Simulation summary

We ran PW91 on LiNaNbO$_{6}$Ta (R3) and found that its m$_{h}$* (harmonic average over directions) is 2.909 m_e.
When trimagnesium diphosphide (Mg$_{3}$P$_{2}$) (P$\bar{3}$m1) is calculated with WC, the m$_{h}$* (harmonic average over directions) is 0.296 m_e.
We ran PBEsol on Ca$_{5}$CdO$_{6}$ (Cm) (remark: doubtful) and found that its m$_{h}$* (harmonic average over directions) is 2.012 m_e.
We ran LDA on GaAlO3 (R3c) (+1% biaxial strain in the (0001) plane) and found that its m$_{h}$* (harmonic average over directions) is 1.583 m_e and its average of the two in-plane principal stresses (tension taken as positive) is 5.280 GPa.
When SrPbHf2O6 (P4/mmm) (on the lattice of SrPbTi2O6) is calculated with LDA (remark: doubtful), the m$_{h}$* (harmonic average over directions) is 1.637 m_e.
When ordered Ge$_{0.5}$Si$_{0.5}$O$_{2}$ (Imm2) is calculated with TPSS (remark: doubtful), the m$_{h}$* (harmonic average over directions) is 2.232 m_e.
We ran GLLB-SC on Ge3SiO8 (P2) (-0.5% biaxial strain in the (001) plane) and found that its m$_{h}$* (harmonic average over directions) is 1.130 m_e.
When ordered Ge$_{0.1}$Si$_{0.9}$ (R3m) is calculated with MS2, the m$_{h}$* (harmonic average over directions) is 0.253 m_e.
We ran LDA on AgCu$_{3}$O$_{2}$ (Cmce) (-2% biaxial strain in the (001) plane) and found that its m$_{h}$* (harmonic average over directions) is 0.319 m_e and its energy difference ΔE with respect to the unstrained lattice is 1.758 meV per atom.
We ran optB88-vdW on CuS$_{3}$Ta (Pnma) (+1% biaxial strain in the (001) plane) and found that its m$_{h}$* (harmonic average over directions) is 1.010 m_e.
We ran MS2 on Ga2AlBAs4 (Pm) (-0.75% uniaxial strain along [100]) and found that its m$_{h}$* (harmonic average over directions) is 0.177 m_e.
We ran r²SCAN+D3(BJ) on BBe$_{2}$CsF$_{2}$O$_{3}$ (R32) (remark: doubtful) and found that its m$_{h}$* (harmonic average over directions) is 2.585 m_e.
When berlinite AlPO4 (P3221) (at 20 GPa) is calculated with RPBE, the m$_{h}$* (harmonic average over directions) is 3.175 m_e.
When AlPb2NbO6 (Pmm2) is calculated with MS2, the m$_{h}$* (harmonic average over directions) is 0.484 m_e.
We ran PBE on CdMgO$_{4}$Zn$_{2}$ (Pm) and found that its m$_{h}$* (harmonic average over directions) is 0.573 m_e.
We ran LDA on CuKN$_{2}$Ti (P$\bar{4}$m2) and found that its m$_{h}$* (harmonic average over directions) is 1.410 m_e.